At the HSE06 level, arsenic incorporated on the nitrogen sublattice (As_N) in beta-silicon nitride (charge -1, spin 1/2, on the N site with 3 Si at a mean 1.74 Å, about C1 symmetry, nucleus: Si with 4 N at 1.72 to 1.80 Å and 1 Si at 2.44 Å, 2.44 Å from the atom with the most spin) (remark: this charge is never the stable one; the isotropic part lacks core polarization) shows a smallest-magnitude principal value of the ²⁹Si hyperfine tensor of -16.7 MHz, a ²⁹Si hyperfine parameter A2 (principal values ordered by magnitude) of -16.8 MHz and a ²⁹Si A-tensor eigenvalue of greatest magnitude of -67.6 MHz.

At the rev-vdW-DF2//r2SCAN+rVV10 level, the removal of one surface atom as SiI(g) on silicon (100)-(2×1) with a single hydrogen on each dimer atom, after 0.8 H per nm² are replaced by iodine (surface area of 1.18 nm² per cell) (remark: not checked against measurements; an upper bound) shows an energy of removal at the most favourable site found, using surface ligands where any are needed of 5.94 eV.

At the r2SCAN+rVV10 with HSE06 band edges level, oxygen incorporated on the tellurium sublattice (O_Te) in alpha-germanium telluride in R3m (remark: a further charge may be stable; this method missed its lab check) shows a highest thermodynamically stable charge state of 0.00 e.

According to RPBE on rescaled rev-vdW-DF2 geometries, Ir in place of one W atom in the top plane of the W(110) surface (remark: the same calculation in rev-vdW-DF2 missed its lab check on pure metals) has a formation energy of substitutional Ir on the W site (referenced to the elemental solids) of -0.62 eV and a ΔE_seg (this site minus the equivalent site at 4.4 Å depth) of -1.31 eV.

At the LAK on r2SCAN geometries level, an H atom (of a hydroxyl; nearest O at 0.969 and 2.28 Å; its O has In at 2.22 Å (which has 5 O), In at 2.25 Å (6 O), In at 2.30 Å (5 O)) at interstitial H (charge +1; as a hydroxyl; nearest metals In at 2.6 Å, In at 2.7 Å, In at 2.7 Å, Zn at 2.7 Å and Zn at 3.6 Å) in amorphous InGaZnO4 of low density (5.24 g/cm³) (remark: such values missed their lab check, which had only other elements; a learned potential made the glass) shows a ²H QCC (C_Q) of 0.292 MHz and an asymmetry ηQ of the quadrupole coupling tensor of 0.04.

According to HSE06, a Si dangling bond (backed by three O) with added OH near the interface of SiO2 on the polar faces of 4H-SiC (depth 4.6 Å in a-SiO2 from interface 1, on Si-face 4H-SiC (0001)) (remark: one site in one model; the site was built around H, so may be tight; a lower structure may be missing; not checked against measurements) has an Eb (positive if bound) relative to an isolated OH radical at fixed charge 0 of 5.86 eV, a binding energy (positive if bound) relative to a free OH radical (Fermi level at the VBM of 4H-SiC) of 3.80 eV, a binding energy (positive if bound) relative to a free OH radical (Fermi level at mid-gap of 4H-SiC) of 5.37 eV and a binding energy (positive if bound) relative to a free OH radical (Fermi level at the CBM of 4H-SiC) of 5.83 eV.

According to RPBE, the L10 TiAl(101) / 4 atomic planes of hcp Ru(0001) / L10 TiAl(101) junction (lowest layer first, 2D unit cells matched 2:4:2, largest strain 2.7%, close-packed atomic rows parallel, two aligned leads) (remark: the same calculation in r2SCAN missed its lab check; an idealized interface) has a work of adhesion (W_adh) of the upper TiAl to the Ru interlayer of 4.33 J/m2.

At the HSE06 level, zinc incorporated on the silicon sublattice (Zn_Si) in 3C-silicon carbide (ground-state configuration in each charge state) (remark: not checked against measurements) shows a relaxation volume of the defect with charge 0 of 5.2 Å^3, a rate of change of formation energy with (001) in-plane biaxial tensile strain at charge 0 of -99 meV/%, a lowest slope of formation energy vs. tensile strain among defect orientations, uniaxial stress along [110], charge 0 of -77 meV/% and a strain sensitivity of the defect formation energy under [110] uniaxial tensile stress, signed maximum over orientations (q = 0) of -28 meV/%.